Calculated properties

| crystal | symmetry | case | method | remark | result |
|---|---|---|---|---|---|
| θ-alumina | C2/m, #12 | F at the O position, at the O site with 3 Al neighbors (average distance 1.79 Å), spin moment 0 μB in the +1 charge state and 1 μB in the 0 charge state, with the +1 charge state in a metastable structure | r2SCAN meta-GGA | one charge is never the lowest (negative U); from an extrapolated curve; such barriers missed their lab check, and real ones can be far lower | classical capture barrier from the configuration-coordinate curves (electron capture at charge +1) 0.38 eV; Marcus capture barrier (electron capture at charge +1) 0.39 eV; Marcus capture barrier (hole capture at charge 0) 0.69 eV |
| HfZrO4 | Pc | Ta on Hf's site next to interstitial H, net spin 1 μB at charge -1 and 0 μB at charge -2, in a metastable form at charge -1 | r2SCAN meta-GGA | such barriers missed their lab check, and real ones can be far lower | classical capture barrier from the configuration-coordinate curves (electron capture at charge -1) 0.05 eV; Marcus capture barrier (electron capture at charge -1) 0.05 eV |